Calculated properties

LAK + a wind-force scattering model gives the exchange of a host Sc atom with a neighboring Sc vacancy in AlSc in Pm-3m, No. 221 (migration path of 3.37 Å, initial-to-final site vector (1, 0, 0) in crystal coordinates) (remark: the same calculation in r2SCAN missed its lab check; may depend on the cell's size; the crystal distorts easily, so it may depend on the cell; the calculated sign isn't robust; its sign is often wrong in transition metals) an electron-wind parameter K = ρZ_wind for I ∥ jump vector, counted negative when the wind drives the atom along the electron flow of 19 μΩ-cm.
DD-RSH-CAM predicts that oxygen on the selenium site (O_Se) in arsenic(III) selenide (As2Se3) in C2/m, No. 12 (Wyckoff position 4i, 3-fold coordinated by As, average bond length 2.64 Å) (remark: a lower state may be missing; a charge may not be stable; this method missed its lab check) has a max. stable charge state q of 0.00 e and a lowest charge state that is stable of -2 e.
r²SCAN ΔSCF gives yttrium on the silicon site (Y_Si) in 4H-carborundum in P6_3mc, No. 186 (4H polytype, charge -1, on the Si site with 4 C at 1.88 to 1.89 Å, atom: Si with 4 C at 1.81 to 1.93 Å, 3.1 Å from the defect) (remark: such values missed their lab check; the frozen core may make Si's shifts 10 to 20% too large) a Si 2p binding energy shift with respect to the corresponding site in the pristine bulk of -0.54 eV, a Si 2p XPS chemical shift vs. the mean of all silicon sites in the defect-free crystal of -0.52 eV, a Si 2p BE shift due to initial-state effects, relative to the same lattice site in the pristine bulk of -0.53 eV and a screening contribution to the Si 2p binding-energy shift with respect to the corresponding site in the pristine crystal of -0.01 eV.
ωB97X-D3(BJ) predicts that the entrance-channel complex of the gas-phase HF + Si(OH)(OSiH3)3 → H2O + SiF(OSiH3)3 reaction (singlet; second reactant: a molecular model of a lone silanol; surface modeled: silica) has a ΔS(298 K, 1 bar) relative to separated reactants of -141.6 J/(mol K) and a Hirshfeld partial charge summed over the first reactant's atoms of -0.04 e.
HISS predicts that germanium on the gallium site adjacent to interstitial hydrogen (Ge_Ga–H_i) in α-gallium(III) nitride (spin magnetic moments of 0 and 1 μB in charge states +2 and +1, respectively, metastable in charge state +2) (remark: one charge is never the lowest (negative U); the pair isn't bound at some charges; from an extrapolated curve; such values missed their lab check) has an E(q = +1, R_eq of q = +2) − E(q = +1, R_eq of q = +1) of 2.15 eV and an electron–phonon coupling strength (Huang–Rhys factor) in charge state +1, from the geometry of charge state +2 of 66.
r²SCAN+rVV10 predicts that an m-HfO2 (-111) slab in vacuum (P21/c, 8 cation layers) (clean slab) (remark: not checked against measurements; the k-mesh can miss a band edge) has a mean electron affinity χ of the two faces, referenced to the bulk conduction band minimum of 2.74 eV.
LC-ωPBE-D3(BJ)/SMD//B3LYP-D4 predicts that the transformation of H2O2 plus GeH(OH)(GeH3)2 into H2O plus Ge(OH)2(GeH3)2 under aqueous conditions (1 mol dm⁻³ in pure water, undissociated forms, no explicit solvent) (remark: checked against only a few measurements) has a G(products) − G(reactants) at 25 °C of -376.2 kJ mol⁻¹.
ωB97M-V/SMD//B3LYP-D4 predicts that the water-induced splitting of the Si–N linkage of Si(NHSiH3)(NH2)2-NHSiH3 (a molecular model of silicon nitride) in aqueous media (in neat water with 3 additional explicit waters, associative route) (remark: this method missed its lab check) has an E_el(INT3, adduct) − E_el(separated reactants) of -37.6 kJ mol⁻¹, an electronic energy of TS4 (Si–N bond cleavage) relative to the separated reactants of -34.6 kJ mol⁻¹ and a ΔE_el(separated reactants → product complex) of -99.6 kJ mol⁻¹.